Simulation summary

Task: estimate the DD-RSH-CAM result for interstitial F in zinc-blende CdTe [F-43m] (remark: a lower state may be missing; spin-orbit coupling matters here, and is left out; this method missed its lab check).
Answer: transition level ε(+/-) measured from the VBM 0.39 eV and transition level ε(+/-) measured down from the CBM 1.57 eV

Task: estimate the HSE06 on r²SCAN geometries result for one additional Co atom in normal-density a-SiO2 (bond-switching model) (mean over cells' lowest sites) (remark: not checked against measurements; the glass is a bond-switching model; charge or spin leaves the guest in some cells; an electronic state is unsure; inside a band).
Answer: transition level ε(3+/2+) measured from the VBM -1.18 eV

Task: estimate the HSE06 result for interstitial Cr in CaF2 [Fm-3m] (remark: a lower state may be missing; less sure for a partly filled d or f shell; the host's gap may be too narrow; this method missed its lab check).
Answer: transition level ε(3+/2+) measured from the VBM 3.26 eV, transition level ε(3+/2+) measured down from the CBM 6.18 eV, transition level ε(2+/+) measured from the VBM 5.93 eV, transition level ε(2+/+) measured down from the CBM 3.52 eV, transition level ε(+/-) measured from the VBM 8.37 eV and transition level ε(+/-) measured down from the CBM 1.08 eV

Q: What does r²SCAN give for C on Si's site next to interstitial H in zinc-blende SiGe [F-43m] (an ordered alloy, net spin 0 μB at charge +1 and 1 μB at charge 0) (remark: the same atoms are lower as another defect; one charge would lose its carrier to a band; this method missed its lab check)?
A: The transition level ε(+/0) measured from the VBM is -0.04 eV and the donor ionization energy (+/0) is 0.82 eV.

Q: What does r²SCAN give for a defect pair of a scandium-on-hafnium substitution and a vacancy on the oxygen sublattice in monoclinic HfO2 [P21/c, monoclinic] (on the O site with 4 Hf neighbours at a mean 2.20 Å, net spin 0 μB at charge -1 and 1 μB at charge -2) (remark: the pair isn't bound at some charges; one charge would lose its carrier to a band; this method missed its lab check)?
A: The transition level ε(-/2-) measured from the VBM is 4.70 eV and the transition level ε(-/2-) measured down from the CBM is -0.12 eV.

Q: What does DD-r²SCAN give for a vacancy of Ge in α-quartz GeO2 [P3121] (net spin 1 μB at charge -3 and 0 μB at charge -4) (remark: one charge is never the lowest (negative U); an unsure charge correction)?
A: The transition level ε(3-/4-) measured from the VBM is 5.72 eV and the transition level ε(3-/4-) measured down from the CBM is 2.10 eV.

Task: estimate the G0W0 from r²SCAN + r²SCAN relaxation energies result for a tellurium-on-carbon substitution in B4C [Cm, monoclinic] (on the 2a site with 6 B neighbours at a mean 1.74 Å) (remark: the host's gap may be too narrow; not converged with the cell's size; not checked against measurements).
Answer: transition level ε(0/2-) measured from the VBM 2.87 eV

Task: estimate the HSE06 result for a platinum-on-silicon substitution in 3C-SiC [F-43m, cubic] (net spin 1 μB at charge +1 and 2 μB at charge 0) (remark: the spin is unsure).
Answer: transition level ε(+/0) measured from the VBM 1.21 eV and donor ionization energy (+/0) 1.02 eV

Q: What does rev-vdW-DF2 give for Ag_Mo in free-standing monolayer 2H-MoTe2 (remark: such values missed their lab check)?
A: The transition level ε(+/0) measured from the VBM is 0.18 eV, the donor ionization energy (+/0) is 0.93 eV, the position of the +1/0 defect transition level relative to E_vac is -4.90 eV, the acceptor ionization energy (0/-) is 0.78 eV, the transition level ε(0/-) measured down from the CBM is 0.33 eV and the position of the 0/-1 defect transition level relative to E_vac is -4.30 eV.

Task: estimate the r²SCAN result for interstitial Ni in amorphous HfSiO4 (mean over cells' lowest sites) (remark: not checked against measurements; a learned potential made the glass).
Answer: transition level ε(2+/+) measured from the VBM 2.16 eV, transition level ε(+/0) measured from the VBM 3.24 eV and acceptor ionization energy (0/-) 4.18 eV

Task: estimate the r²SCAN result for a defect pair of a carbon-on-nitrogen substitution and an yttrium-on-aluminum substitution in wurtzite AlN [P63mc, hexagonal] (in its lowest form at each charge) (remark: its two charges lie on unlike sites or axes; not checked against measurements).
Answer: transition level ε(3+/0) measured from the VBM 0.04 eV, pressure derivative of the (+3/0) level position above the valence-band maximum -7 meV/GPa and d[E_C − ε(+3/0)]/dP 49 meV/GPa

Q: What does HSE06 give for a defect pair of a hafnium-on-silicon substitution and a sulfur-on-oxygen substitution in alpha-quartz SiO2 [P3221, trigonal] (in its lowest form at each charge) (remark: not checked against measurements)?
A: The transition level ε(+/0) measured from the VBM is 2.02 eV, the pressure derivative of the (+1/0) level position above the valence-band maximum is 143 meV/GPa and the d[E_C − ε(+1/0)]/dP is -38 meV/GPa.

Q: What does DD-PBE0 on r²SCAN geometries give for an extra Ag atom in phosphosilicate glass with one P to eight Si (mean over cells' lowest sites) (remark: not checked against measurements; the glass is a bond-switching model)?
A: The transition level ε(+/-) measured from the VBM is 6.98 eV.

Task: estimate the DD-RSH-CAM result for iron at an interstitial site in HfZrO4 [P21, monoclinic] (an ordered alloy) (remark: a lower state may be missing; less sure for a partly filled d or f shell; a charge may not be stable; this method missed its lab check).
Answer: transition level ε(+/0) measured from the VBM 5.48 eV, donor ionization energy (+/0) 1.24 eV, acceptor ionization energy (0/-) 5.66 eV, transition level ε(0/-) measured down from the CBM 1.06 eV, transition level ε(-/2-) measured from the VBM 5.84 eV and transition level ε(-/2-) measured down from the CBM 0.88 eV

Q: What does HSE06 give for interstitial H next to interstitial O in bixbyite In2O3 [Ia-3] (net spin 0 μB at charge +1 and 1 μB at charge 0, in a metastable form at charge +1) (remark: one charge is never the lowest (negative U))?
A: The transition level ε(+/0) measured from the VBM is 1.77 eV and the donor ionization energy (+/0) is 0.84 eV.

Q: What does HSE06 give for substitutional N on the O site in amorphous Ga-Zn-O (Ga:Zn = 5:1) (mean over 11 sites with 3 Ga around the replaced O) (remark: a learned potential made the glass; not checked against measurements, and a related check on crystals missed)?
A: The transition level ε(+/-) measured from the VBM is 1.86 eV.

Task: estimate the DD-r²SCAN result for a defect pair of gallium on the arsenic site and a sulfur-on-arsenic substitution in zinc-blende GaAs (in its lowest form at each charge) (remark: the spin is unsure).
Answer: transition level ε(+/0) measured from the VBM 0.22 eV, pressure derivative of the (+1/0) level position above the valence-band maximum -5 meV/GPa and d[E_C − ε(+1/0)]/dP 119 meV/GPa

Q: What does r²SCAN give for Zn on Ga's site next to interstitial F in wurtzite GaN [P63mc] (in its lowest form at each charge) (remark: not checked against measurements)?
A: The acceptor ionization energy (0/-) is 0.61 eV, the pressure derivative of the (0/-1) level position above the valence-band maximum is -1 meV/GPa and the d[E_C − ε(0/-1)]/dP is 36 meV/GPa.

Q: What does r²SCAN+rVV10 with HSE06 band edges give for a scandium-on-antimony substitution in orthorhombic Sb2Se3 [Pnma, orthorhombic] (on the 4c site with 5 Se neighbours at a mean 2.84 Å) (remark: less sure for a partly filled d or f shell; a charge may not be stable)?
A: The transition level ε(2+/0) measured from the VBM is 0.19 eV and the transition level ε(2+/0) measured down from the CBM is 1.22 eV.

Q: What does PBEsol on r²SCAN geometries give for interstitial Fe in amorphous Si3N4 (mean over cells' lowest sites) (remark: not checked against measurements; a learned potential made the glass; the guest binds to a flaw of the glass in some cells; charge or spin leaves the guest in some cells; inside a band)?
A: The transition level ε(3+/2+) measured from the VBM is -0.40 eV.

Q: What does DD-RSH-CAM give for an erbium-on-carbon substitution in Si2CN4 [Aea2, orthorhombic] (remark: this method missed its lab check; 4f levels left out)?
A: The transition level ε(3+/+) measured from the VBM is 2.24 eV, the transition level ε(3+/+) measured down from the CBM is 5.22 eV, the transition level ε(+/0) measured from the VBM is 3.03 eV and the donor ionization energy (+/0) is 4.43 eV.

Q: What does DD-r²SCAN give for a boron-on-magnesium substitution in MgO [Fm-3m, cubic] (net spin 0 μB at charge +1 and 1 μB at charge 0)?
A: The transition level ε(+/0) measured from the VBM is 6.76 eV and the donor ionization energy (+/0) is 1.86 eV.

Q: What does r²SCAN+rVV10 give for an extra Pt atom on the surface of free-standing pentagonal monolayer PdSe2 (remark: such values missed their lab check)?
A: The transition level ε(-/2-) measured from the VBM is 2.35 eV, the transition level ε(-/2-) measured down from the CBM is -0.74 eV and the position of the -1/-2 defect transition level relative to E_vac is -3.26 eV.

Task: estimate the r²SCAN result for an arsenic-on-oxygen substitution in monoclinic ZrO2 (on the O site with 3 Zr neighbours at a mean 2.09 Å, net spin 1 μB at charge +6 and 0 μB at charge +5, in a metastable form at charge +5) (remark: it has rearranged away from the named sites; one charge is never the lowest (negative U); an unsure charge correction; this method missed its lab check).
Answer: transition level ε(6+/5+) measured from the VBM 0.38 eV and transition level ε(6+/5+) measured down from the CBM 3.77 eV

Task: estimate the HSE06 result for a magnesium-vacancy complex in C [Fd-3m, cubic] (net spin 3 μB at charge -1 and 2 μB at charge -2) (remark: the spin is unsure).
Answer: transition level ε(-/2-) measured from the VBM 3.08 eV and transition level ε(-/2-) measured down from the CBM 2.22 eV

Task: estimate the HSE06 result for K on Al's site in CuAu-ordered GaAlAs2 [P-4m2] (an ordered alloy) (remark: a charge may not be stable).
Answer: acceptor ionization energy (0/-) 0.64 eV and transition level ε(0/-) measured down from the CBM 1.21 eV

Task: estimate the G0W0 from r²SCAN + r²SCAN relaxation energies result for a carbon-on-lanthanum substitution in rhombohedral LaAlO3 (remark: r2SCAN misplaces the host's 4f levels; the host's gap may be too narrow; not converged with the cell's size; not checked against measurements).
Answer: transition level ε(+/-) measured from the VBM 3.23 eV and transition level ε(-/2-) measured from the VBM 4.73 eV

Task: estimate the HSE06 result for oxygen at an interstitial site in Ga3AlP4 [P-43m, cubic] (an ordered alloy) (remark: a charge may not be stable; a lower state may be missing; this method missed its lab check).
Answer: transition level ε(0/2-) measured from the VBM 2.12 eV and transition level ε(0/2-) measured down from the CBM 0.16 eV

Task: estimate the HSE06 result for nitrogen at an interstitial site in MgZn3Se4 [P-43m, cubic] (an ordered alloy) (remark: a lower state may be missing; the host's gap may be too narrow; this method missed its lab check).
Answer: transition level ε(+/0) measured from the VBM 0.73 eV, donor ionization energy (+/0) 1.90 eV, acceptor ionization energy (0/-) 1.78 eV and transition level ε(0/-) measured down from the CBM 0.86 eV

Q: What does r²SCAN give for a zinc divacancy in ZnTe [F-43m, cubic] (in its lowest form at each charge) (remark: the pair may not be bound; not checked against measurements)?
A: The transition level ε(2-/3-) measured from the VBM is 0.72 eV, the pressure derivative of the (-2/-3) level position above the valence-band maximum is -52 meV/GPa and the d[E_C − ε(-2/-3)]/dP is 153 meV/GPa.

Q: What does HSE06 on r²SCAN geometries give for interstitial Mo in amorphous Ge2As3Se5 (mean over cells' lowest sites) (remark: not checked against measurements; a learned potential made the glass; the guest binds to a flaw of the glass in some cells; charge or spin leaves the guest in some cells; an electronic state is unsure; inside a band)?
A: The transition level ε(4+/3+) measured from the VBM is -0.52 eV.

Task: estimate the HISS result for Ga on Zn's site next to W on In's site in InGaZnO4 [P2/m] (with its cations ordered, on the In site with 6 O neighbours at a mean 2.19 Å, net spin 1 μB at charge +3 and 2 μB at charge +2) (remark: the pair isn't bound at some charges; this method missed its lab check).
Answer: transition level ε(3+/2+) measured from the VBM 2.77 eV and transition level ε(3+/2+) measured down from the CBM 1.28 eV